Task: estimate the DFT (PBEsol) result for KInP$_2$Te$_7$ in C2, #5.
Answer: mean distance from the Te site to its first shell of neighbours 2.521 Å

Q: What does DFT (PBE) give for Au$_2$BiSbTe$_4$ in Cc, #9?
A: The mean distance from the Te site to its first shell of neighbours is 2.781 Å.

Q: What does rev-vdW-DF2 give for FeC2N2Te2 in C2/m?
A: The mean distance from the Te site to its first shell of neighbours is 2.073 Å.

Q: What does DFT (PBE) give for GeCTe4 in C2?
A: The mean distance from the Te site to its first shell of neighbours is 2.384 Å.

Q: What does DFT (PBE) give for K$_3$GaTe$_3$ in P2$_1$/c, #14?
A: The mean distance from the Te site to its first shell of neighbours is 2.679 Å.

Q: What does DFT (PBE) give for K2Hg3Ge2Te8 in C2?
A: The mean distance from the Te site to its first shell of neighbours is 2.693 Å.

Q: What does PBE+D3(BJ) give for As$_2$Te$_3$ in C2/m, #12?
A: The mean distance from the Te site to its first shell of neighbours is 2.880 Å.